Calculated properties

When the reaction HfCl4 → HfCl3* + Cl* (dissociative adsorption) on monoclinic-phase HfO2(-111) with no adsorbates (1.31 nm² surface cell) is calculated with r2SCAN+rVV10, the Bader net atomic charge on the reacting O atom, transition state is -1.29 e and the Bader net atomic charge on the reacting Cl atom, transition state is -0.70 e.
We ran r2SCAN+rVV10 on the reaction O-H* + YCp3 → O-Y(C5H5)2* + CpH (first ligand exchange) on OH-terminated α-cristobalite SiO2(101), 4.9 single SiOH/nm² (1.63 nm² surface cell) and found that its Bader net atomic charge on the reacting O atom, transition state is -1.52 e, its Bader net atomic charge on the reacting H atom, transition state is 0.43 e and its Bader net atomic charge on the reacting Y atom, transition state is 2.04 e.
When the reaction Ru(tmm)(CO)3 → Ru(tmm)(CO)2* + CO (Ru(tmm)(CO)3 = tricarbonyl(trimethylenemethane)ruthenium) at a full inhibitor layer of (dimethylamino)trimethylsilane (bound by SiMe3(NMe2) + H* → SiC3H9* + C2H7N; 2.7 per nm²), less one molecule per cell, on amorphous Al2O3 with 7.2 OH per nm² (1.11 nm² cell) is calculated with r2SCAN+rVV10 (remark: one patch of a glass that a learned potential made; the slab has a lower form), the Bader net atomic charge of the reacting O at the saddle point is -1.37 e, the Bader net atomic charge of the reacting Ru at the saddle point is 0.87 e and the Bader net atomic charge of the reacting C at the saddle point is 1.18 e.